Simulation summary

compound; symmetry; method; remark; net moment [μB per atom]
CsBiP2O7; Cm; r2SCAN meta-GGA; -; 0.00
3R-Fe2Ga2S5; -; r2SCAN meta-GGA; -; 0.00
neodymium orthotantalate; Cmcm; DFT (PBE); 4f moments left out; 0.00
Dy3TiBi5; Pnma; r²SCAN+rVV10; 4f moments left out; 0.00
Mn2FeBe3; P-3m1; r2SCAN meta-GGA; -; 1.24
molybdenum(III) fluoride; Pm-3m; HSE06 hybrid DFT; -; 0.00
cubic perovskite caesium calcium iodide; -; r²SCAN+rVV10; -; 0.00
NaCdIn2Sn; P4/nmm; r2SCAN meta-GGA; -; 0.00
Cs2MnFeH6; I4/mmm; r2SCAN meta-GGA; -; 0.00
La2NCl3; Ibam; r2SCAN meta-GGA; -; 0.00
Ba2AuC2; C2/m; DFT (PBE); -; 0.00
Rh2Pt7B; P-6m2; r2SCAN meta-GGA; -; 0.05